First-principles data

| Formula | Case | Method | Remark | Weakening of adsorption relative to the clean surface (positive if weaker) [eV] |
|---|---|---|---|---|
| HCOO adsorbed on Ru(0001) precovered with 0.6 cymene per nm² | 1.59 nm² cell, cymene: p-cymene | rev-vdW-DF2 | this method missed its lab check on clean surfaces; the clean surface's cell may differ in width | -0.02 |
| Al(C2H5)3 on Cp-covered NiAl(110) (mixed Al/Ni termination, initially 3.0 Cp ligands per nm²) | 1.64 nm² cell | r2SCAN+rVV10//rev-vdW-DF2 | the same calculation in rev-vdW-DF2 missed its lab check on clean surfaces; the clean surface's cell may differ in width; it binds differently on the clean surface | 0.31 |